DFT results

Formula  System  Functional  Remark  Core-level Ga 2p3/2 binding energy (from the vacuum level of the adsorbate-free surface, calibrated to one measured line) [eV]
GaAs(110) (clean surface)  surface Ga atom (bonded to 3 As, and to N of the adsorbate; 0.4 Å below the adsorbate-free surface's top heavy atom) beside intact adsorbed HNMe2, adsorbed at a surface density of 0.74 × 10¹⁴ per cm²  HSE06 ΔSCF on r2SCAN+rVV10 geometries  its lab check passed, but had no case like this; its calibration, in a metal, may not carry over  1121.90